Simulation summary

| compound | symmetry | system | theory | result | measured |
|---|---|---|---|---|---|
| In8TeSeS6 | Cm, #8 | - | PBE | a 10.05 angstrom; lattice constant b 8.168 angstrom; lattice constant c 11.86 angstrom; crystallographic density Dx 4.915 g/cm³; mean distance to the closest neighbouring atom 2.581 angstrom; lattice angle β of the conventional cell 113.9 deg | - |
| GeSiCSn | Pmm2, #25 | at 1.5 GPa | PBEsol | a 3.220 angstrom; lattice constant b 3.951 angstrom; lattice constant c 5.516 angstrom; crystallographic density Dx 5.477 g/cm³; mean distance to the closest neighbouring atom 2.102 angstrom; shortest center-to-vertex distance in the C coordination polyhedron 1.895 angstrom | - |
| zircon (ZrSiO4) | - | -1.5% uniaxial strain along [110] | PBE | a 6.656 angstrom; lattice constant c 6.043 angstrom; crystallographic density Dx 4.549 g/cm³; mean distance to the closest neighbouring atom 1.723 angstrom; shortest center-to-vertex distance in the O coordination polyhedron 1.639 angstrom; longest O bond length in the first coordination shell 1.639 angstrom | unstrained ZrSiO4 (zircon, I41/amd): a = 6.606, c = 5.98 Å (single crystal, nonmetamict), density 4.68 g/cm³ (theoretical density) |
| ordered HgTe0.5S0.5 | R-3m, #166 | - | PBEsol | a 4.030 angstrom; lattice constant c 20.28 angstrom; crystallographic density Dx 9.795 g/cm³; mean distance to the closest neighbouring atom 2.830 angstrom | - |
| ZnGeN2 | R3m | at 5 GPa | PBEsol | a 3.153 angstrom; lattice constant c 15.61 angstrom; crystallographic density Dx 6.155 g/cm³; mean distance to the closest neighbouring atom 1.858 angstrom; longest N bond length in the first coordination shell 2.049 angstrom; change in cell volume -2.820 % | - |
| zinc-blende BeSe | F-43m | - | PBEsol | a 5.135 angstrom; crystallographic density Dx 4.317 g/cm³; mean distance to the closest neighbouring atom 2.223 angstrom; d_min(Be–any atom) 2.223 angstrom | a = 5.139 Å (sphalerite, 298 K), density 4.315 g/cm³ (sphalerite) |
| CuPt-ordered Ga0.5Al0.5As | - | -0.75% uniaxial strain along [0001] | LDA | a 3.991 angstrom; lattice constant c 19.37 angstrom; crystallographic density Dx 4.597 g/cm³; mean distance to the closest neighbouring atom 2.432 angstrom; shortest center-to-vertex distance in the Ga coordination polyhedron 2.433 angstrom; longest Ga bond length in the first coordination shell 2.442 angstrom | - |
| ordered NbAs0.5P0.5 | Cm, #8 | +1.6% uniaxial strain along [100] | PBE | a 12.26 angstrom; lattice constant b 3.396 angstrom; lattice constant c 10.19 angstrom; crystallographic density Dx 7.144 g/cm³; mean distance to the closest neighbouring atom 2.567 angstrom; shortest center-to-vertex distance in the Nb coordination polyhedron 2.539 angstrom | - |
| Ti2SiPb | P-6m2, #187 | -0.5% biaxial strain in the (0001) plane | PBEsol | a 3.454 angstrom; lattice constant c 7.400 angstrom; crystallographic density Dx 7.190 g/cm³; mean distance to the closest neighbouring atom 2.615 angstrom; shortest center-to-vertex distance in the Ti coordination polyhedron 2.497 angstrom; longest Ti bond length in the first coordination shell 2.497 angstrom | - |
| Mo2Ni3Sn | P6_3/mmc, #194 | - | PBE | a 4.911 angstrom; lattice constant c 7.919 angstrom | - |
| EuFe6Sn6 | Cmcm, #63 | - | PBE+U | a 9.058 angstrom; lattice constant b 18.85 angstrom; lattice constant c 5.436 angstrom | - |
| RuRhCo2 | P3m1, #156 | -1.5% biaxial strain in the (0001) plane | PBEsol | a 2.579 angstrom; lattice constant c 8.254 angstrom; crystallographic density Dx 11.24 g/cm³; mean distance to the closest neighbouring atom 2.485 angstrom; shortest center-to-vertex distance in the Co coordination polyhedron 2.422 angstrom; longest Co bond length in the first coordination shell 2.579 angstrom | - |